Computed values

Hf₂Nb₂In intermetallic (I4/mmm)
functional: OFR2
volume: 20 A^3/atom

ordered Hf₀.₂₅Zr₀.₇₅Se₁.₅Te₀.₅ (P3m1), biaxially strained by -0.75% in the (0001) plane
functional: r2SCAN+D3(BJ)
electronic density of states near the Fermi level (within about 0.4 eV): 0.189 states/eV per atom
E(ε) − E(0): 1.124 meV atom⁻¹
average in-plane stress (tensile positive): -0.932 GPa

SnTiGe2Te2 (P4mm)
functional: DFT (PBEsol)
lattice parameter along the a axis: 3.835 Å
lattice constant c: 8.921 Å
calculated density: 7.175 g/cm^3
average nearest-neighbor distance: 2.856 Å
minimum first-shell coordination distance d_min of Sn: 3.011 Å
longest Sn–neighbour distance in the first coordination sphere: 3.112 Å

HfZrZn2 (P4mm)
functional: DFT (PBEsol)
⟨ρλ⟩ (orientational average): 12.10 10⁻¹⁶ Ω m²
ρλ figure of merit for basal-plane transport: 9.213 10⁻¹⁶ Ω m²
ρ × λ parallel to the c axis: 32.32 10⁻¹⁶ Ω m²
Poisson's ratio ν_H in the Hill approximation: 0.305
longitudinal sound velocity v_l (polycrystalline): 4.277 km s⁻¹
transverse wave speed c_T in a polycrystalline solid: 2.266 km s⁻¹

Al2LaPtGa (I4mm)
functional: DFT (PBEsol)
lowest q = 0 optical phonon frequency ν_opt (minus sign if imaginary): 79.48 cm^-1
e-ph resistivity at 300 K (I ∥ ab): 24.13 uOhm cm
phonon resistivity ρ_ph parallel to c at T = 300 K: 45.95 uOhm cm
electron-phonon mass enhancement parameter λ: 0.474
conduction-electron mean free path at 300 K: 6.587 nm

rubidium lithium zinc oxide RbLiZnO₂ (I4̄m2)
functional: DD-r2SCANH+SOC
computed bandgap energy: 5.5 eV

Au₃Cu₅ intermetallic (Cmmm), biaxially strained by +2.4% in the (001) plane
functional: EAM (force field)
lowest q = 0 optical phonon frequency ν_opt (minus sign if imaginary): 73.12 cm^-1

Mg₆AuAg intermetallic (I4/mmm)
functional: PET-OMat-S (machine-learned potential)
enthalpy of formation: -0.2 eV per atom